DFT results

* ZnMn3O7·3H2O (0001) surface (R-3, no. 148), atoms: as cut: HSE06, as a correction to r2SCAN+U+rVV10 ionisation energy by HSE06 4.04 eV, electron affinity by HSE06 0.39 eV
* SrZnO2 (001) surface (Pnma, no. 62): HSE06, as a correction to r2SCAN+rVV10 ionisation energy by HSE06 6.43 eV, electron affinity by HSE06 2.53 eV
* CuGa3As2Te2 (P-4m2), (114) surface: HSE06, as a correction to r2SCAN+rVV10 ionisation energy by HSE06 5.00 eV, electron affinity by HSE06 3.91 eV
* Cd3BeTe4 (110) surface (P-43m, no. 215): HSE06, as a correction to r2SCAN+rVV10 ionisation energy by HSE06 5.71 eV, electron affinity by HSE06 3.45 eV